DFT results

Task: estimate the r2SCAN+U shifted to the HSE06 gap result for PbZnNiO4 (Imma).
Answer: computed absorption onset energy minus bandgap 1.02 eV, direct absorption onset at α = 10 μm⁻¹ 3.22 eV, 589 nm absorption coefficient due to k-conserving transitions 0.13 per μm and maximum theoretical PV efficiency for a 0.5-micrometer-thick absorber (direct absorption only) 8.7 %

Task: estimate the r2SCAN result for Ba2PdPt4As3 (P-4m2).
Answer: first-neighbor distance r(Pt–As) 2.49 angstrom, first-neighbor distance r(Pd–Pt) 2.63 angstrom and first-neighbor distance r(Ba–Pd) 3.34 angstrom

Task: estimate the r2SCAN result for Hf3NbZn2 (P4/mmm).
Answer: real part of the relative permittivity at 633 nm 4.1 and imaginary dielectric function ε2(633 nm) 19

Task: estimate the r2SCAN result for KIO3 (R3c).
Answer: first-neighbor distance r(I–O) 1.82 angstrom and first-neighbor distance r(K–O) 2.82 angstrom

Task: estimate the r2SCAN+rVV10 result for Y5SiBi4 (I4/m).
Answer: average volume of yttrium atoms by Bader partitioning 17.3 Å3, average volume of silicon atoms by Bader partitioning 38.3 Å3 and average volume of bismuth atoms by Bader partitioning 43.5 Å3

Task: estimate the r2SCAN result for Sc3MgAg4 (P4/mmm).
Answer: average volume of scandium atoms by Bader partitioning 12.0 Å3, average volume of magnesium atoms by Bader partitioning 6.7 Å3 and average volume of silver atoms by Bader partitioning 28.3 Å3

Task: estimate the r2SCAN result for Ba2Ga3Si (P-6m2).
Answer: optical reflectivity R at 450 nm 47 %, optical reflectivity R at 550 nm 39 %, optical reflectivity R at 633 nm 33 % and optical reflectivity R at 650 nm 33 %

Task: estimate the r2SCAN with spin–orbit coupling result for V2NiGe (P4/mmm).
Answer: magnetic anisotropy energy density 0.23 MJ/m³ and magnetic anisotropy energy (MAE) 0.037 meV per magnetic atom

Q: What does r2SCAN give for Ra3Ta2O8 (R-3m)?
A: The E_above_hull is 22 meV per atom, the E_coh is 6.48 eV per atom, the calculated density is 8.04 g cm⁻³ and the formation energy with SOC is -3.165 eV per atom.

Task: estimate the r2SCAN result for ThMg2 (Fd-3m).
Answer: optical reflectivity R at 450 nm 75 %, optical reflectivity R at 550 nm 80 %, optical reflectivity R at 633 nm 73 % and optical reflectivity R at 650 nm 71 %

Q: What does r2SCAN give for ordered Ba1.5Sr1.5Mg (Immm)?
A: The first-neighbor distance r(Sr–Mg) is 3.66 angstrom, the first-neighbor distance r(Ba–Mg) is 3.70 angstrom and the first-neighbor distance r(Ba–Sr) is 4.22 angstrom.

Q: What does r2SCAN give for Ba3La3Cu6O14 (Fmm2)?
A: The N(EF) is 0.060 per eV per atom.